Computed values

Formula & Space group & Theory & Result \\
\hline
PuBr4 & C2/m & r2SCAN+rVV10 & hole mass (at 3° from a) 0.68 m_e; hole mass (along b) 2.6 m_e; hole mass (at 3° from the normal to the ab plane) 4.0 m_e \\
monoclinic lead thiosilicate (Pb₂SiS₄) & P2₁/c & r2SCAN meta-GGA & hole mass (at 19° from the normal to the ab plane) 1.9 m_e; hole mass (along b) 2.5 m_e; hole mass (at 19° from a) 3.0 m_e \\
monoclinic ordered Cs₀.₅Rb₁.₅AuP & Pm & r2SCAN+rVV10 & hole mass (at 13° from [10−1]) 1.3 m_e; hole mass (along b) 1.9 m_e; hole mass (at 11° from [101]) 2.7 m_e \\
tetragonal NbVO₅ & P4/nmm & r2SCAN meta-GGA & hole mass (in the ab plane) 2.1 m_e; hole mass (along c) 2.0 m_e \\